First-principles data

[PET-OMat-S (machine-learned potential)] Al3NiSc2 (P-3m1): E_form = -0.37 eV/atom
[DFT (PBEsol)] AlIn4P3As2 (R3m): E_form = -0.24 eV/atom
[DFT-LDA] Ti4CaSrBa2O12 (I4/mmm): E_form = -3.53 eV/atom
[PET-MAD-S 1.6 (machine-learned potential)] TaHf3C4 (P-43m): E_form = -0.49 eV/atom
[AM05] NbAs2 (C2/m) (remark: doubtful: it includes the strain energy of another functional's geometry): E_form = -0.58 eV/atom
[MACE-MPA-0 (machine-learned potential)] Si5C (I-4m2) (remark: doubtful: it relaxed to a cell whose proportions differ from the given one's by over 8%): E_form = 0.20 eV/atom
[MACE-MPA-0 (machine-learned potential)] Al6WTi (C2/m): E_form = -0.30 eV/atom
[DFT-LDA] ScGaN2 (Pmmn) (remark: doubtful: it includes the strain energy of another functional's geometry): E_form = -1.33 eV/atom